Computed values

Ru(cyclo[C(CHCH3)CHCHCHCHCH])(chd) adsorbed on Ru(0001), chd: 1,3-cyclohexadiene by rev-vdW-DF2 -> minimum Ru(ads)-Ru(surf) bond distance 2.36 angstrom, minimum adsorbate–surface C–Ru distance 2.18 angstrom, minimum adsorbate–surface H–Ru distance 1.98 angstrom, r(Ru–C) within the adsorbate 2.10 angstrom, longest carbon-carbon bond length in the adsorbate 1.53 angstrom, r(C–H) within the adsorbate 1.14 angstrom